Simulation summary

r2SCAN gives a (-111)-oriented surface of triclinic LuIn24Al7N32 in P1 a surface energy σ of 1.52 J m⁻².

r2SCAN+U gives a (310)-oriented surface of monoclinic NiMnV4O12 in C2 a surface energy σ of 0.60 J m⁻².

r2SCAN+rVV10 predicts that a (0001)-oriented surface of anti-CdI2-type Ag2F has a surface energy σ of 1.01 J m⁻².

r2SCAN+rVV10 predicts that a (010)-oriented surface of orthorhombic Ag2S3 in Fdd2 has a surface energy σ of 0.33 J m⁻².